First-principles data

Q: What does PET-OMAD-S (machine-learned potential) give for delafossite copper(I) gallium oxide (No. 166) (pressure: 10 GPa)?
A: The Voigt–Reuss–Hill shear modulus is 52.87 GPa, the polycrystalline Young's modulus (Hill) is 146.1 GPa, the elastic constant C11 is 286.2 GPa, the elastic constant C12 is 118.5 GPa, the elastic constant C13 is 139.3 GPa and the elastic constant C33 is 589.8 GPa.

Task: estimate the PET-OMAD-S (machine-learned potential) result for Cs2RbCl3 (P-3m1).
Answer: Voigt–Reuss–Hill shear modulus 10.21 GPa, polycrystalline Young's modulus (Hill) 25.86 GPa, highest Γ-point phonon frequency of the simulation cell 120.0 cm⁻¹, energy of mixing ΔE_mix (reference states: CsCl and RbCl, both in space group Pm3̄m) 6.411 meV/atom, ν_VRH 0.266 and longitudinal sound speed in the polycrystalline material 2.858 km s⁻¹

Task: estimate the PET-OMAD-S (machine-learned potential) result for ordered Cd₀.₅Hg₀.₅Te (No. 115).
Answer: Voigt–Reuss–Hill shear modulus 11.12 GPa, polycrystalline Young's modulus (Hill) 30.48 GPa, elastic constant C11 58.19 GPa, elastic constant C12 24.04 GPa, elastic constant C13 35.16 GPa and elastic constant C33 46.71 GPa

As measured, CsCl (CsCl type, Pm-3m) at ambient pressure has a C12 of 9 GPa (298 K) and a C44 of 8.04 GPa (single crystal, 298 K, adiabatic). As measured, CsCl (Pm-3m) at ambient pressure has a shear modulus of 10.1 GPa (298 K, Hill average of single-crystal elastic constants, ultrasonic). As measured, CsCl (cubic, Pm-3m) at ambient pressure has a Young's modulus of 25 GPa (293 K, polycrystal average from single-crystal data), a C11 of 36.4 GPa (298 K) and a Poisson's ratio of 0.27 (293 K, polycrystal average from single-crystal data).
Q: What does PET-OMAD-S (machine-learned potential) give for α-caesium chloride (pressure: 3 GPa)?
A: The Voigt–Reuss–Hill shear modulus is 17.52 GPa, the polycrystalline Young's modulus (Hill) is 44.62 GPa, the elastic constant C11 is 53.50 GPa, the elastic constant C12 is 22.50 GPa, the elastic constant C44 is 19.01 GPa and the ν_VRH is 0.274.

In experiments on unstrained ZnO (P63mc), the Young's modulus is 124 GPa (298 K) and the Poisson's ratio is 0.358 (single crystal). In experiments on unstrained ZnO (zincite, P63mc), the shear modulus is 44.2 GPa (polycrystal, 298 K, 99% dense, ultrasonic interferometry).
Task: estimate the DFT-PBEsol result for zinc monoxide (No. 216) (-3% uniaxial strain parallel to [111]).
Answer: Voigt–Reuss–Hill shear modulus 37.63 GPa, polycrystalline Young's modulus (Hill) 104.3 GPa, strain energy Es 5.891 meV/atom, axial stress under uniaxial loading (tensile positive) -4.654 GPa and ν_VRH 0.386

Q: What does PET-OMAD-S (machine-learned potential) give for IrPd₃ (No. 221)?
A: The Voigt–Reuss–Hill shear modulus is 94.40 GPa, the polycrystalline Young's modulus (Hill) is 248.6 GPa, the highest Γ-point phonon frequency of the simulation cell is 230.0 cm⁻¹, the mixing energy relative to Pd and Ir in the Fm3̄m structure is 133.1 meV/atom, the ν_VRH is 0.317 and the longitudinal sound speed in the polycrystalline material is 4.871 km s⁻¹.

In the lab, LiIO3 (P63) shows a shear modulus of 22.4 GPa, a Young's modulus of 55 GPa, a C11 of 82.5 GPa (α, single crystal), a C12 of 31.84 GPa (hexagonal, single crystal, 298 K, constant electric field) and a C13 of 20.8 GPa (α, single crystal, constant electric field).
Q: What does DFT-PBEsol give for alpha-lithium iodate?
A: The Voigt–Reuss–Hill shear modulus is 27.82 GPa, the polycrystalline Young's modulus (Hill) is 67.55 GPa, the elastic constant C11 is 96.38 GPa, the elastic constant C12 is 34.72 GPa and the elastic constant C13 is 12.67 GPa.